Compound  Space group  Functional  Remark  Largest single-site spin moment (m_max) [μB]
HfVO4  Cm  PBEsol  doubtful  0.990